Calculated properties

formula, space group, system, functional, calculated band gap [eV]
WGe₂, I4/mmm, "(100) facet, 6.7 Å film", GGA-PBEsol, 0.00